Computed values

r2SCAN ΔSCF on r2SCAN+rVV10 geometries gives a surface Ru atom (bonded to H and 9 Ru; level with the adsorbate-free surface's top heavy atom) beside reacted Hf(MeCp)2Me(OMe) (split into C13H17HfO (on Ru) and CH3 (on Ru)) on clean (0001) surface of ruthenium (adsorbate coverage of 0.63 per nm²) (remark: its lab check passed, but had no case like this; other products may be lower) a Ru 3d5/2 binding energy (referenced to the Fermi level, calibrated to one measured line) of 279.67 eV, a Ru 3d5/2 core-level shift with respect to the substrate line of -0.33 eV, a ΔBE_initial(Ru 3d5/2) vs. substrate peak of -0.27 eV and a final-state contribution to the Ru 3d5/2 core-level shift relative to the substrate peak of -0.06 eV.